First-principles data

transition-state theory on rev-vdW-DF2//r²SCAN+rVV10 (no better than guessing on published processes) predicts that the initial uptake of bis(cyclopentadienyl)dimethylhafnium with no inhibitor on TiN(111) bearing a full monolayer of O on the next N sites, one third of them capped with H, vs. amorphous SiO₂ at 4.1 OH/nm² (p_precursor = 10 Pa) (remark: this method missed its lab check on sticking probabilities; first steps on ideal surfaces, not a film's selectivity; one patch of a glass that a learned potential made; the slab has a lower form; this approach missed its lab check on selectivity; uptake on oxidised TiN may be too high) has a log10 of the uptake rate on oxidised TiN over that on SiO2 (150 °C) of -3.9, a log10 of the uptake rate on oxidised TiN over that on SiO2 (250 °C) of -4.1 and a log10 of the uptake rate on oxidised TiN over that on SiO2 (350 °C) of -3.9.